Simulation summary

r²SCAN+U gives orthorhombic Mn₂AsO₆P in Pnma a largest atomic moment of 4.10 μB, a magnetisation of 0.00 T and a lead of parallel spins over the best other order of -6 meV per magnetic atom.

r²SCAN gives Heusler Pd2MnGe in Fm-3m a largest atomic moment of 4.11 μB, a magnetisation of 0.85 T, a size of the spin polarisation at Fermi level of 6 % and a lead of parallel spins over the best other order of 29 meV per magnetic atom. Measurements on it find a saturation moment per atom of 0.8 μB (L21, spontaneous magnetisation at 4.2 or 5 K).